compound  symmetry  case  theory  result
Zr4PtCu  I422  -  GGA-PBEsol  basal-plane ρλ 17.78 10⁻¹⁶ Ω m²; ρλ along the c-axis 10.54 10⁻¹⁶ Ω m²; isotropic Poisson ratio (VRH) 0.393; vL (polycrystal) 4.433 km s⁻¹; transverse sound velocity vt of the polycrystalline aggregate 1.862 km s⁻¹; ΘD (elastic) 234.9 K
ZrSi2Ge  I4/mmm  on the lattice of ZrGa2Ge  r²SCAN  basal-plane ρλ 8.644 10⁻¹⁶ Ω m²; ρλ along the c-axis 9.790 10⁻¹⁶ Ω m²
CuVN2  R-3m  -  r²SCAN  basal-plane ρλ 22.06 10⁻¹⁶ Ω m²; ρλ along the c-axis 18.24 10⁻¹⁶ Ω m²
YAu3P  P4mm  -  GGA-PBEsol  basal-plane ρλ 18.33 10⁻¹⁶ Ω m²; ρλ along the c-axis 17.63 10⁻¹⁶ Ω m²; isotropic Poisson ratio (VRH) 0.409; vL (polycrystal) 3.608 km s⁻¹; transverse sound velocity vt of the polycrystalline aggregate 1.414 km s⁻¹; ΘD (elastic) 179.0 K